formula	system	functional	remark	result
SiH3Cl* → SiH2Cl* + H* on Ni-precovered Ni/Si-terminated NiSi(111) (7.8 Ni/nm²)	surface cell area 1.16 nm²	harmonic transition-state theory on rev-vdW-DF2	this method missed its lab check on clean surfaces' barriers; an adsorbed state may be short-lived; the saddle is mainly another motion than the bond's breaking	log10 of the backward rate constant in s⁻¹ (300 °C, per site at unit coverages) 4.6
H2O(ads) → OH(ads) + H(ads) on Ru(0001) at a CH3 precoverage of 6.9 nm⁻²	surface cell area 1.02 nm²	harmonic transition-state theory on RPBE//rev-vdW-DF2	-	log10 of the backward rate constant in s⁻¹ (300 °C, per site at unit coverages) 7.3
the reaction SiH2Cl2* → SiHCl2* + H* on Si-terminated IrSi(011) (axes b < a < c) precovered with 5.1 F per nm²	1.57 nm² cell	harmonic transition-state theory on RPBE//rev-vdW-DF2	-	log10 of the backward rate constant in s⁻¹ (300 °C, per site at unit coverages) 4.9
reaction Ir(cod)(Cp)* + O* → Ir(cod)* + cyclo[CH(O)CHCHCHCH]* on Ir(211)	cod: 1,5-cyclooctadiene	harmonic transition-state theory on RPBE//rev-vdW-DF2	the saddle is only one stage's, and another may be higher; the barrier may be far too high, as the path may not begin at the reactant's lowest pose; DFT didn't follow the whole path	log10 of the backward rate constant in s⁻¹ (300 °C, per site at unit coverages) -21.7
reaction Rh(MeCp)* → Rh(cyclo[C(CH2)CHCHCHCH])* + H* on Rh(100)	-	harmonic transition-state theory on RPBE//rev-vdW-DF2	an adsorbate's ring lies on the surface, and has nearly left its metal; the barrier may be too low, as DFT didn't follow the whole path	log10 of the backward rate constant in s⁻¹ (300 °C, per site at unit coverages) 4.9
the reaction Si3H8* + F* → SiH3SiH2SiH2* + HF* on Si-terminated TaSi2(10-12) precovered with 15.7 F per nm²	1.53 nm² cell	harmonic transition-state theory on r2SCAN+rVV10//rev-vdW-DF2	the same calculation in rev-vdW-DF2 missed its lab check on clean surfaces' barriers; the surface itself rearranges; the layer rearranges into a lower form than its reference; the layer has a lower arrangement that the search missed; the barrier may be far too high, as the path may not begin at the reactant's lowest pose; the layer rearranges into a higher form than its reference, and a lower one may exist; the search may have missed a lower arrangement of the layer; may include a further rebuilding of the surface	log10 of the backward rate constant in s⁻¹ (300 °C, per site at unit coverages) -3.5
the reaction HCO* → CH* + O* on Si-terminated Mo3Si(110) precovered with 17.7 Si per nm²	1.35 nm² cell	harmonic transition-state theory on RPBE//rev-vdW-DF2	the surface itself rearranges; an adsorbed state may be short-lived; the search may have missed a lower arrangement of the layer	log10 of the backward rate constant in s⁻¹ (300 °C, per site at unit coverages) -7.9
the reaction SiH3Cl* → SiH3* + Cl* on Co/Si-terminated CoSi(100) precovered with 0.6 iPr-dad per nm²	1.56 nm² cell, iPr-dad: 1,4-diisopropyl-1,4-diazabutadiene	harmonic transition-state theory on optB88-vdW//rev-vdW-DF2	the same calculation in rev-vdW-DF2 missed its lab check on clean surfaces' barriers	log10 of the backward rate constant in s⁻¹ (300 °C, per site at unit coverages) 7.5; log10 of the reaction probability per collision from the gas (300 °C, if the layer doesn't block it) 0.0
dissociation of adsorbed NiCl2 into adsorbed NiCl and Cl on Al/Ni-terminated NiAl(110) at a preadsorbed Ni coverage of 22.4 nm⁻²	surface cell area 0.94 nm²	harmonic transition-state theory on r2SCAN+rVV10//rev-vdW-DF2	the same calculation in rev-vdW-DF2 missed its lab check on clean surfaces' barriers; the surface itself rearranges; may include the slab's own magnetism; the layer rearranges into a higher form than its reference, and a lower one may exist; an adsorbed state may be short-lived; the layer rearranges into a lower form than its reference; the saddle has no imaginary mode on a rigid slab; the program warned about an electronic state; the saddle is mainly another motion than the bond's breaking	log10 of the backward rate constant in s⁻¹ (300 °C, per site at unit coverages) 11.5
P loss from adsorbed MoP(PF3)4 to give Mo(PF3)4* and P* on β-Mo2N(001) with Mo/N termination	-	harmonic transition-state theory on r2SCAN+rVV10//rev-vdW-DF2	the same calculation in rev-vdW-DF2 missed its lab check on barriers; only an estimate, as no saddle converged	log10 of the backward rate constant in s⁻¹ (300 °C, per site at unit coverages) 3.0
Br–Si bond cleavage in adsorbed SiBr on Mo(111), leaving Br* and Si*	-	harmonic transition-state theory on optB88-vdW//rev-vdW-DF2	the same calculation in rev-vdW-DF2 missed its lab check on barriers; no saddle, as the path falls straight to the products; a reactant or product has no intact minimum	log10 of the backward rate constant in s⁻¹ (300 °C, per site at unit coverages) -0.5
reaction SiH3CH3* → SiH2CH3* + H* on Ru/Si-terminated CsCl-type RuSi(110) with 3.1 PF3 per nm² preadsorbed	surface cell area 0.97 nm²	harmonic transition-state theory on rev-vdW-DF2	this method missed its lab check on clean surfaces' barriers	log10 of the backward rate constant in s⁻¹ (300 °C, per site at unit coverages) 9.5; log10 of the reaction probability per collision from the gas (300 °C, if the layer doesn't block it) 0.0
SiCl2F* → SiCl2* + F* on the Mo/Si-terminated (110) surface of tetragonal MoSi2	-	harmonic transition-state theory on optB88-vdW//rev-vdW-DF2	the same calculation in rev-vdW-DF2 missed its lab check on barriers; no saddle was found on the path	log10 of the backward rate constant in s⁻¹ (300 °C, per site at unit coverages) 12.2
SiH2Cl2(ads) → SiH2Cl(ads) + Cl(ads) on NiSi2(111) (Si termination, Ni precoverage 15.6 nm⁻²)	surface cell area 1.15 nm²	harmonic transition-state theory on rev-vdW-DF2	this method missed its lab check on clean surfaces' barriers	log10 of the backward rate constant in s⁻¹ (300 °C, per site at unit coverages) 9.5; log10 of the reaction probability per collision from the gas (300 °C) 0.0
reaction TiCp2* → Ti(Cp)* + (Cp)* on Si/Ti-terminated C54-TiSi2(131) (axes a < b < c)	-	harmonic transition-state theory on optB88-vdW//rev-vdW-DF2	the same calculation in rev-vdW-DF2 missed its lab check on barriers	log10 of the backward rate constant in s⁻¹ (300 °C, per site at unit coverages) 4.5
dissociation of Pt(acac)2* into Pt(CH3C(O)CHC(CH2)O)(acac)* and H* on the Pt(111) surface	acac: acetylacetonate	harmonic transition-state theory on RPBE//rev-vdW-DF2	-	log10 of the backward rate constant in s⁻¹ (300 °C, per site at unit coverages) 4.3; log10 of the reaction probability per collision from the gas (300 °C) -22.8
the reaction SiBr3CH3* → SiBr2CH3* + Br* on Si-terminated ZrSi2(021) (axes c < a < b)	-	harmonic transition-state theory on RPBE//rev-vdW-DF2	the saddle is mainly another motion than the bond's breaking	log10 of the backward rate constant in s⁻¹ (300 °C, per site at unit coverages) -3.2; log10 of the reaction probability per collision from the gas (300 °C) -12.6